Calculated properties

formula  case  method  remark  result
gaseous methylgallium (GaMe)  C atom (bonded to 3 H and Ga), isolated molecule  PBEsol ΔSCF on r2SCAN+rVV10 geometries  its lab check passed, but lacked some of these elements  C 1s binding energy (referenced to the vacuum level, calibrated to one measured line) 289.39 eV; C 1s BE shift from C with 4 bonded H neighbors in CH4 vapor -1.45 eV
TiO2 (α-PbO2 prototype, 12 f.u.) with 4 Mg-for-Ti and 8 Ta-for-Ti substitutions  stress-free, lowest-energy arrangement identified  r2SCAN+rVV10  this method missed its lab check; these methods wrongly put other TiO2 phases below rutile; the α-PbO2-type cell's phonons weren't tested  total energy referenced to the rutile polymorph 30.4 meV per formula unit